First-principles data

Compound & Symmetry & Case & Theory & Remark & Computed VBM–CBM gap [eV] & observed \\
\hline
MgGa2GeN4 & I-42m & - & PBEsol & - & 2.1 & - \\
hexagonal Pd$_{2}$Te & P6$_{3}$/mmc & - & HSE06 & - & 0.0 & - \\
trigonal GaRaO$_{6}$I & P312 & - & HSE06 & - & 4.2 & - \\
rhombohedral RhAcH$_{6}$ & R-3m & under biaxial strain of -3% in the (0001) plane, other dimensions fixed & HSE06 & - & 3.1 & - \\
trigonal InHgKBr$_{6}$ & P312 & - & HSE06 & - & 3.3 & - \\
orthorhombic Cu$_{3}$Rh$_{2}$Mo$_{3}$ & Amm2 & - & HSE06 & - & 0.0 & - \\
LuHBr2 & P63/mmc & - & CAM-B3LYP & - & 7.6 & - \\
SrCa2PbTe3Se & Pm & - & HSE06 & - & 2.7 & - \\
L10 PtCo & P4/mmm & uniaxial [001] strain of +2% & HSE06 & - & 0.0 & unstrained PtCo (phase not stated): band gap 0 eV (metallic, no gap) \\
orthorhombic SnInTlMgS$_{4}$ & I222 & - & DD-RSH-CAM & - & 1.1 & - \\
Hf2InGa & Amm2 & - & HISS & - & 0.0 & - \\
triclinic BiSbP$_{2}$S$_{2}$ & P1 & - & LAK & - & 1.1 & - \\
Y6Zn3AlGa2 & Immm & +3.6% uniaxial strain along [001], other dimensions held & HISS & - & 0.0 & - \\
tetragonal Al$_{3}$In$_{2}$P$_{5}$ & I-4m2 & external pressure of 3 GPa & WC & - & 1.2 & - \\
monoclinic Ga$_{2}$Cu$_{2}$SeTe$_{3}$ & C2 & (001) biaxial strain, ε = -1.2% & mTASK & - & 1.1 & - \\
monoclinic In$_{2}$SnAu & Pm & - & HSEsol & doubtful: it relaxed to a cell whose proportions differ from the given one's by over 8% & 0.0 & - \\